Simulation summary

SrClBr in P21/m by HSE06 -> calculated E<sub>gap</sub> 6.2 eV
rhombohedral CrCuSe<sub>2</sub> in R3m, rhombohedral by HSE06 -> calculated E<sub>gap</sub> 0.6 eV
tetragonal Ga<sub>2</sub>CO in I-42d, tetragonal, at the lattice parameters of Al<sub>2</sub>CO by PBEsol -> calculated E<sub>gap</sub> 1.8 eV
Cs2MgPbSeS3 in Cm by DD-RSH-CAM -> calculated E<sub>gap</sub> 3.2 eV